DFT results

1. MgSSe4Zn4 (I-4m2): DD-r²SCANH calculated bandgap energy 3.2 eV
2. Au2ScZn (Fm-3m): r²SCAN electronic DOS in a window of about ±0.2 eV centered on the Fermi energy 0.461 states/eV per atom, Fermi-surface average of vF 7.773 10⁵ m/s, unscreened plasma energy averaged over polarisation directions 6.721 eV, product of resistivity and electron mean free path, averaged over directions 9.239 10⁻¹⁶ Ω m²
3. AsHgI3Zn2 (Pm): r²SCAN (remark: doubtful) one-third of the trace of the high-frequency dielectric tensor 5.879, mean long-wavelength refractive index 2.425
4. CsKS (R-3m): WC calculated min. direct gap 2.363 eV
5. AgAl4LaMg (P4/mmm), with the lattice vectors of LaAgMgIn4: SOGGA (remark: without LO-TO splitting) top zone-centre optical mode 232 cm-1
6. AlZn3 (P-1): PBEsol a-axis lattice constant 2.904 Å, lattice constant b 4.615 Å, c-axis lattice parameter 4.704 Å, calculated density 6.257 g/cc, mean nearest-neighbour distance 2.628 Å, average bond length from Al to its 12 closest atoms 2.762 Å
7. CoTi3 (P63/mmc), with the lattice vectors of Ti3Ga: PBEsol minimum optical phonon frequency ω_min at the Γ point (imaginary modes negative) -153.5 cm-1
8. CdGeK2S4 (I-4): rMS-RPBEl directional harmonic mean hole mass ⟨1/mh*⟩⁻¹ 1.349 mₑ